Calculated properties

ZrV₂O₆ in Cm, No. 8 was studied in HSEsol, where its volume per atom equals 11 Å^3/atom. Within r²SCAN, AlCrO₃ in R3̄, No. 148 is found to have a formation enthalpy of -2.9 eV atom⁻¹.